Computed values

Crystal  Case  Functional  Ground-state Bader charge of O [e]  Shift in the QTAIM atomic charge of O from its value in the defect-free crystal [e]
hexagonal La2O3  lanthanum-site hafnium paired with lanthanum-site strontium, charge 0, on the O site with 4 La at 2.37 to 2.45 Å, atom: O with 1 Hf at 2.14 Å, 3 La at 2.58 to 2.81 Å and 1 Sr at 2.91 Å, 2.1 Å from the defect  r2SCAN meta-GGA  -1.42  0.02